Simulation summary

Task: estimate the r2SCAN+rVV10//rev-vdW-DF2 result for the surface step Al(CH3)2* + IrF6* → Al(CH3)2F* + IrF5* on the Al/Ir-terminated (110) face of IrAl (remark: this method puts whole depositions too far uphill; the surface itself rearranges).
Answer: ΔE_r (each adsorbed species calculated separately) -3.02 eV

Q: What does r2SCAN+rVV10//rev-vdW-DF2 give for the decomposition of the OH adsorbate to H and O adatoms on mixed Al/Ni-terminated NiAl(110) (remark: not checked against measurements)?
A: The ΔE_r (each adsorbed species calculated separately) is -0.48 eV.

Q: What does RPBE//rev-vdW-DF2 give for the reaction AlFI* → AlF* + I* on Al/Co-terminated CoAl(110) (remark: this method puts whole depositions too far uphill; a bond is so stretched that an adsorbate may be little more than its pieces)?
A: The ΔE_r (each adsorbed species calculated separately) is -0.18 eV.

Task: estimate the HSE06-D3(BJ)//r2SCAN+rVV10 result for the reaction [CH3O3S]* + HfCp(NMe2)3 → NMe2* + [CH3O3S]Hf(C5H5)(NMe2)2 (HfCp(NMe2)3 = (cyclopentadienyl)tris(dimethylamido)hafnium) at a full inhibitor layer of methanesulfonic acid (bound by MeSO3H + OH* → CH3SO3* + H2O; 3.4 per nm²) on OH-terminated amorphous SiO2 (4.1 OH nm⁻²) (A = 1.45 nm² per cell) (remark: not checked against measurements; one patch of a glass that a learned potential made; the slab has a lower form).
Answer: energy of the adsorbed products relative to the separated reactants -1.45 eV and overall energy change of reaction from isolated reactants to isolated products -0.45 eV

Q: What does r2SCAN+rVV10//rev-vdW-DF2 give for the elementary step OH* + * → H* + O* on Ru(10-15) with 8.9 O/nm² pre-adsorbed (in-plane cell area 1.35 nm²) (remark: not checked against measurements; the layer rearranges into a higher form than its reference, and a lower one may exist; the search may have missed a lower arrangement of the layer)?
A: The ΔE_r (each adsorbed species calculated separately) is 0.68 eV.

Q: What does optB88-vdW//rev-vdW-DF2 give for the dissociation of adsorbed CH3OH into adsorbed CH2OH and H on the N/Ti-terminated TiN(100) surface (remark: not checked against measurements)?
A: The ΔE_r (each adsorbed species calculated separately) is 0.90 eV.

Q: What does optB88-vdW//r2SCAN+rVV10 give for the reaction [C6H17N2Si]* + Mo(C6H6)2 → [C6H17N2Si]Mo(C6H6)* + C6H6 at a full inhibitor layer of bis(dimethylamino)dimethylsilane (bound by SiMe2(NMe2)2 → SiC6H17N2* + ½ H2; 2.0 per nm²) on bare Mo(110) (1.54 nm² cell) (remark: not checked against measurements; a structure isn't fully relaxed)?
A: The overall energy change of reaction from isolated reactants to isolated products is 2.20 eV.

Q: What does r2SCAN+rVV10 give for the reaction HfCp2Cl2 → Hf(C5H5)2Cl* + Cl* (HfCp2Cl2 = dichlorobis(cyclopentadienyl)hafnium) on OH-terminated amorphous Al2O3 (7.2 OH nm⁻²) (A = 1.11 nm² per cell) (remark: not checked against measurements; one patch of a glass that a learned potential made; the product isn't quite the equation's; the slab has a lower form)?
A: The energy of the adsorbed products relative to the separated reactants is -1.47 eV.

Q: What does RPBE//rev-vdW-DF2 give for the reaction CNH* → CN* + H* on Co/Si-terminated CoSi(100) (remark: not checked against measurements)?
A: The ΔE_r (each adsorbed species calculated separately) is 0.50 eV.

Q: What does optB88-vdW//rev-vdW-DF2 give for the elementary step CH3CH* → CH3* + CH* on the Ru/Si-terminated (110) surface of RuSi in the CsCl structure type (remark: not checked against measurements)?
A: The ΔE_r (each adsorbed species calculated separately) is 0.29 eV.

Task: estimate the rev-vdW-DF2//r2SCAN+rVV10 result for the reaction Si2H5* + H* → SiH2* + SiH4(g) (elimination from an adsorbed fragment; the group's SiH3 leaves with the other site's H, and its Si atom bonds to that site) at two bonded surface atoms (Si-Si2H5 and Si-H) on H-terminated Si(110) (except at the reaction site) (in-plane supercell area of 1.25 nm²) (remark: not checked against measurements).
Answer: E(separated products) − E(initial state) 1.64 eV, reaction energy (to the adsorbed products, before desorption) 1.45 eV and E_des of the gas-phase product 0.19 eV

Task: estimate the r2SCAN+rVV10//rev-vdW-DF2 result for CH3CH2CH3* → CH3CH2CH2* + H* on the Si-terminated C54-TiSi2(111) surface (remark: not checked against measurements).
Answer: ΔE_r (each adsorbed species calculated separately) 0.06 eV

Task: estimate the rev-vdW-DF2 result for the MoSi2(10-11) surface reaction CH3O* → HCHO* + H* (hexagonal crystal structure, Si-terminated slab) (remark: not checked against measurements).
Answer: ΔE_r (each adsorbed species calculated separately) 0.17 eV

Task: estimate the r2SCAN+rVV10//rev-vdW-DF2 result for AlCl3* → AlCl2* + Cl* on the Al-terminated θ-CuAl2(001) surface (remark: this method puts whole depositions too far uphill).
Answer: ΔE_r (each adsorbed species calculated separately) 0.07 eV

Task: estimate the r2SCAN+rVV10//rev-vdW-DF2 result for the reaction W(C2H5)F* → W(C2H5)* + F* on W(110) (remark: this method puts whole depositions too far uphill).
Answer: ΔE_r (each adsorbed species calculated separately) 0.85 eV

Q: What does optB88-vdW//rev-vdW-DF2 give for the elementary step CH3CH2C(C)(O)CHCHC* + * → CH3CH2C(O)CHCHC* + C* on Rh(211) (remark: not checked against measurements)?
A: The ΔE_r (each adsorbed species calculated separately) is -0.46 eV.

Task: estimate the ωB97M-V//r2SCAN+rVV10 result for the reaction O-H* + HfCl4 → O-HfCl3* + HCl at a full inhibitor layer of (dimethylamino)trimethylsilane (bound by SiMe3(NMe2) + H* → SiC3H9* + C2H7N; 2.0 per nm²), less one molecule per cell, on OH/NH-covered β-Si3N4(0001), with 6.0 OH nm⁻² and 6.0 NH nm⁻² (A = 1.50 nm² per cell) (remark: not checked against measurements; the slab has a lower form).
Answer: overall energy change of reaction from isolated reactants to isolated products -0.34 eV

Task: estimate the optB88-vdW//rev-vdW-DF2 result for the breakdown of the acetylacetonate complex Al(N(CH3)2)2(acac) into Al(N(CH3)2)(acac) and N(CH3)2 (all adsorbed) on the aluminum/scandium-terminated (111) face of Al3Sc (acac: acetylacetonate) (remark: this method puts whole depositions too far uphill).
Answer: ΔE_r (each adsorbed species calculated separately) -0.02 eV

Q: What does rev-vdW-DF2 give for the surface reaction Al(N(CH3)2)3Br(ads) → Al(N(CH3)2)3(ads) + Br(ads) on aluminum-terminated γ-TiAl(110) (remark: this method puts whole depositions too far uphill)?
A: The ΔE_r (each adsorbed species calculated separately) is 0.00 eV.

Task: estimate the r2SCAN+rVV10//rev-vdW-DF2 result for the reaction IrO(MeCp)* → IrO* + (MeCp)* on Ir(111) (remark: this method puts whole depositions too far uphill).
Answer: ΔE_r (each adsorbed species calculated separately) -0.64 eV

Task: estimate the rev-vdW-DF2//r2SCAN+rVV10 result for the reaction GeH4(g) → GeH3* + H* (dissociative adsorption; GeH3 goes to the Ge atom and H to the Si atom) at the two atoms of one dimer (bare Si and bare Ge) on clean Si0.75Ge0.25(001)-(2×1), coherently strained to the Si lattice constant (−1.0%) (A = 2.36 nm² per surface cell) (remark: not checked against measurements; one random arrangement of the alloy; other bonds change too; the product isn't quite the equation's).
Answer: energy of reaction, from isolated reactants to product -1.80 eV

Q: What does r2SCAN+rVV10 give for the reaction Zn-O + H2O → Zn-OH + H-O of one molecule with one Zn-O bond in amorphous-phase InGaZnO4 (typical-bond average, N = 3) (remark: this method missed its lab check on reaction energies; a learned potential made the glass; the search is unsure in glasses with a metal; many such bonds gave no path; at some sites the attacked bond doesn't fully break; at some sites it includes a lasting rearrangement of the glass)?
A: The net reaction energy E_rxn (reference: molecule in vacuum and empty glass matrix, negative values favorable) is 0.52 eV.

Q: What does r2SCAN+rVV10 give for the reaction [C6H5N]H* + Hf(NMe2)4 → [C6H5N]Hf(NMe2)3* + HNMe2 (Hf(NMe2)4 = tetrakis(dimethylamido)hafnium) at a full inhibitor layer of aniline (bound by aniline + OH* → C6H6N* + H2O; 4.2 per nm²) on OH-terminated amorphous HfO2 (6.7 OH nm⁻²) (A = 1.19 nm² per cell) (remark: not checked against measurements; one patch of a glass that a learned potential made)?
A: The overall energy change of reaction from isolated reactants to isolated products is 1.03 eV.

Q: What does rev-vdW-DF2//r2SCAN+rVV10 give for the etch step (*Si)GeH3 → *SiH + GeH2(g) (GeH2 leaving; once the site has reacted with 2 H2) on H-covered Si0.5Ge0.5(100) surface (2×1, 1 H on each dimer atom) (at the Ge initially coordinated to three H (1.53, 1.53, 1.54 Å) and one Si (2.39 Å), cleavage of its 1.53 and 2.39 Å bonds, 1.22 nm² surface cell) (remark: r2SCAN+rVV10 missed its lab check on desorption; may include the relief of strain in an etched pit; one random arrangement of the alloy)?
A: The net energy change of the reaction ending in isolated products is 1.87 eV.

Q: What does r2SCAN on r2SCAN+rVV10 geometries give for the reaction Si-CH3 + HCl → Si-Cl + CH4 of one molecule with one Si-CH3 bond in amorphous organosilicate dielectric (SiCOH) averaging 0.33 methyl groups per silicon atom (simulated as Si30C10O55H30) (1.84 Å bond selected for a low-energy activated complex, first shell of 3 O and 1 C for the attacked Si, 3 H and 1 Si for the leaving C, Si–C–neighbor angles 110°, 111°, 112°) (remark: the same calculation in r2SCAN+rVV10 missed its lab check on reaction energies; the glass is a bond-switching model)?
A: The ΔE_rxn (vs. free molecule + empty glass, by-product removed to the gas phase, negative = favourable) is -1.03 eV.

Q: What does optB88-vdW//r2SCAN+rVV10 give for the reaction O-H* + MoF6 → O-MoF5* + HF on amorphous Ta2O5 with 4.7 OH per nm² (1.27 nm² cell) (remark: not checked against measurements; one patch of a glass that a learned potential made; other bonds change too; the slab has a lower form)?
A: The energy of the adsorbed products relative to the separated reactants is -1.88 eV, the overall energy change of reaction from isolated reactants to isolated products is -1.39 eV and the E_des of the gaseous product is 0.49 eV.

Q: What does RPBE//rev-vdW-DF2 give for the elementary step AlH(CH3)2Cl* + * → Al(CH3)2Cl* + H* on Al3Ta(110) with Al termination (remark: this method puts whole depositions too far uphill)?
A: The ΔE_r (each adsorbed species calculated separately) is 0.31 eV.